cubic Rb4Ca3CdCl12 [Im-3m] by RPBE (remark: doubtful: it includes the strain energy of another functional's geometry) -> ΔH_mix relative to RbCaCl3 (Pm-3m) and RbCdCl3 (Pm-3m) 1.261 meV/atom
tetragonal Rb2CaCdCl6 [P4/mmm] by SevenNet-l3i5+D3(BJ) (machine-learned potential) -> ΔH_mix relative to RbCaCl3 (Pm-3m) and RbCdCl3 (Pm-3m) 2.423 meV/atom